DFT results

According to PBEsol+DMFT at 600 K, cubic Ba2Ru2O7 (No. 227) has a proportion of states on the magnetic ions at that gap's poorer edge of 0.00 %.
At the PBEsol+DMFT at 600 K level, monoclinic Mn5O8 (No. 12) shows a proportion of states on the magnetic ions at that gap's poorer edge of 55 %.